Compound & Symmetry & Case & Functional & Calculated band gap Eg [eV] \\
\hline
HfCoSi3 & Cmmm, orthorhombic & (100) facet, 7.6 Å film & r2SCAN & 0.00 \\